{"compound": "amorphous InGaZnO₄", "system": "In atom (neighbours O at 2.02, 2.07, 2.08 and 2.18 Å; nearest metal Ga at 2.98 Å; 1.85 Å from the defect) at an O vacancy with one H 4.1 Å away (charge 0; as H on metal; the missing O was bonded to 2 In, 1 Ga and 1 Zn; the metals nearest to the vacant site are In at 1.9 Å, In at 2.1 Å, Zn at 2.2 Å, Ga at 3.3 Å and Ga at 3.4 Å)", "method": "HSE06 on r²SCAN geometries", "remark": "not checked against measurements; a learned potential made the glass; it may ionize in a larger cell; this method's Ga and In couplings were 30 to 70% too small in two measured radicals; the isotropic part lacks core polarization; this form is never the stable one in HSE06", "isotropic ¹¹⁵In hyperfine coupling [MHz]": 402, "principal ¹¹⁵In hyperfine value (smallest in size) [MHz]": 373, "principal ¹¹⁵In hyperfine value (middle in size) [MHz]": 377, "principal ¹¹⁵In hyperfine value (largest in size) [MHz]": 455}